Simulation summary

Q: What does DFT (PBEsol) give for Ti3SiC2 (titanium silicon carbide) (space group P63/mmc)?
A: The formation energy per atom is -0.9 eV/atom.